Simulation summary

* Si diffusion along a Σ9 symmetric tilt grain boundary in bcc Mo with (114) boundary plane and [1-10] tilt axis: RPBE (remark: the same calculation in r2SCAN missed its lab check) Q along [1-10] (formation + migration) 1.97 eV, Q along [22-1] (formation + migration) 3.68 eV
* diffusion of S along the Σ9 (114)[1-10] symmetric tilt grain boundary of fcc Ir: r²SCAN (remark: this method missed its lab check) Q along [1-10] (formation + migration) 0.93 eV, Q along [22-1] (formation + migration) 2.98 eV, activation energy in the easiest direction minus the bulk value -1.79 eV, activation energy in the easiest direction minus the bulk value, plus the segregation energy -3.50 eV
* lattice diffusion of W in Rh: r²SCAN (remark: this method missed its lab check) total activation energy for diffusion 4.17 eV
* Cl diffusion in bulk hcp Ru: RPBE (remark: the same calculation in r2SCAN missed its lab check) total activation energy for diffusion 3.82 eV